1. Cl/Si(111): our DFT code (r2SCAN) ionisation potential 5.88 eV, electron affinity 5.12 eV
2. fourfold vacancy beside Sn and La in Y2O3 at Δμ(O) = −3 eV: VASP (PBEsol, Makov-Payne) depth of the first electron 2.70 eV, optical depth of the first electron 3.95 eV
3. B$_{4}$NbTi (P6/mmm, #191): r2SCAN density 5.75 g/cm³, energy above competing phases -4 meV/atom, cohesive energy 6.93 eV/atom, states at Fermi level 0.23 per eV per atom
4. AcAuAl (Pnma): r2SCAN density 9.95 g/cm³, energy above competing phases 63 meV/atom, cohesive energy 4.22 eV/atom, states at Fermi level 0.79 per eV per atom
5. CaNd4S5F4 (P4/nmm): r2SCAN density 5.40 g/cm³, energy above competing phases 18 meV/atom
6. CLaO (C2/m, #12), compare: mixture: PBEsol band gap in PBEsol 2.99 eV
7. B$_{8}$Ni$_{9}$Zn$_{2}$(001) surface (C2/m, #12): r2SCAN (remark: on (001), nearest to Zn) barrier to splitting gaseous H2 in r2SCAN 0.94 eV, transition-state energy for splitting H2 in r2SCAN 0.94 eV, energy of H2's fragments side by side in r2SCAN 0.02 eV
8. rhodium with successive overlayers of Co$_{3}$, Rh$_{1}$ and Ag$_{1}$ (strain −0.5%): spin-polarised PBEsol work function 4.85 eV, cap's work of separation 5.41 J/m²